DFT results

According to a search for surface states (r2SCAN), LaLuO3 (lanthanum lutetium oxide) (Pnma, #62) (remark: may differ on a face or cut of like energy) has a calculated extension of empty surface states into the gap from the conduction band edge of 0.94 eV, a calculated extent of occupied surface states into the band gap of 0.12 eV and a calculated combined extension of occupied and unoccupied surface states into the gap of 1.06 eV.